CsBe4P3 [P4/mmm], uniaxial strain ε = +2% along [100] / GAM / volume 17.2 Å³ per atom
Gd3ScN [Pm-3m] / r²SCAN / formation energy -0.62 eV per atom
HfRu2Si2 [I4/mmm] / GGA-PBEsol / density of states within about 0.2 eV of the Fermi level 0.362 states/eV per atom / shear modulus (Hill average) 84.03 GPa / Young's modulus (Hill average) 222.4 GPa / elastic constant C11 314.4 GPa / elastic constant C12 164.8 GPa / elastic constant C13 149.0 GPa
Hg3ZnSe2Te2 [Amm2] / r²SCAN / formation energy -0.31 eV per atom
CoSi (cobalt monosilicide) [Pnma], uniaxial strain ε = +1% along [010] / r²SCAN / calculated band gap 0.00 eV
BGaAl3As5 [Imm2] / r²SCAN+rVV10 / hole mass (harmonic mean over directions) 0.236 m_e
TiAu2 [I4/mmm], -1.2% biaxial strain in the (100) plane / HSE / calculated band gap 0.00 eV
Ag6BiSb [Pmm2] / GGA-PBEsol / density of states within about 0.4 eV of the Fermi level 0.285 states/eV per atom / shear modulus (Hill average) 15.86 GPa / Young's modulus (Hill average) 44.98 GPa / highest zone-centre vibration of the computed cell 145.5 cm⁻¹ / energy of mixing from Ag3Sb and Ag3Bi in the Pmmn structure 5.622 meV/atom / Poisson's ratio (Hill average) 0.418